First-principles data

r2SCAN meta-GGA predicts that In4Al2N3As3 (P3m1) has a N(E) within ~0.4 eV of E_F of 0.101 states/eV per atom. rev-vdW-DF2 gives V2Se5 (P21/m, monoclinic) a N(E) within ~0.4 eV of E_F of 0.550 states/eV per atom, a spin polarization around the Fermi energy of 39.85 % and a largest local magnetic moment (spin contribution) of 1.164 μ_B. r2SCAN meta-GGA predicts that Nb8Co4SnSb3 (Cm) (-3.6% biaxial strain in the (100) plane, other dimensions held) has a N(E) within ~0.4 eV of E_F of 0.810 states/eV per atom, an E_strain of 57.87 meV/atom and a ⟨σ_∥⟩ (tension positive) of -15.50 GPa. HSE06 hybrid DFT gives Nb7Ni (R-3m, rhombohedral) (+1% [11-20] uniaxial strain) a N(E) within ~0.4 eV of E_F of 0.734 states/eV per atom, an E_strain of 0.763 meV/atom and a uniaxial stress (tension positive) of 1.526 GPa. WC gives ZnHgAs2P2 (C2) (C2 order with 83% unlike pairs) a N(E) within ~0.4 eV of E_F of 0.056 states/eV per atom. r2SCAN meta-GGA predicts that ZrRe2Pd9 (P4/mmm, tetragonal) has a N(E) within ~0.4 eV of E_F of 0.437 states/eV per atom, a spin polarization around the Fermi energy of 61.20 % and a largest local magnetic moment (spin contribution) of 2.140 μ_B. HSE06 hybrid DFT gives FeCuSi (Cmcm, orthorhombic) (at a pressure of 8 GPa) a N(E) within ~0.4 eV of E_F of 0.234 states/eV per atom and a largest local magnetic moment (spin contribution) of 2.567 μ_B. DFT (PBEsol) predicts that La2Ag3Al (Fmmm) (+6.75% shear strain between [001] and [010]) has a N(E) within ~0.4 eV of E_F of 0.730 states/eV per atom, an E_strain of 10.96 meV/atom and a shear stress τ of 2.258 GPa. r2SCAN meta-GGA gives LuWO4 (C2/c, monoclinic) a N(E) within ~0.4 eV of E_F of 0.444 states/eV per atom. r2SCAN meta-GGA predicts that Ru6Pd5Ni (Immm, orthorhombic) has a N(E) within ~0.4 eV of E_F of 1.361 states/eV per atom. r2SCAN meta-GGA predicts that Ti6MoWFe4 (I4/mmm, tetragonal) has a N(E) within ~0.4 eV of E_F of 0.612 states/eV per atom. DFT (PBEsol) gives VCrGaC (P3m1, trigonal) (P3m1 atomic arrangement with 33% mixed pairs) a N(E) within ~0.4 eV of E_F of 0.765 states/eV per atom and an energy relative to the ordered P63mc structure of 0.823 meV/atom. DFT (PBEsol) gives MgYPd4SnPb (C2/m, monoclinic) (at a pressure of 10 GPa) a N(E) within ~0.4 eV of E_F of 0.403 states/eV per atom. r2SCAN meta-GGA gives Zr5GaSn2 (I4/mcm) a N(E) within ~0.4 eV of E_F of 0.884 states/eV per atom. rSCAN predicts that MnPd (P4/mmm, tetragonal) (-0.75% [001] uniaxial strain) has a N(E) within ~0.4 eV of E_F of 0.353 states/eV per atom and a largest local magnetic moment (spin contribution) of 4.023 μ_B. In experiments on unstrained MnPd (CuAuI type, P4/mmm), the ordered moment is 4.4 μB (for Mn, 298 K, neutron diffraction). SOGGA predicts that MgNi2Ga (Fm-3m, cubic) has a N(E) within ~0.4 eV of E_F of 0.570 states/eV per atom.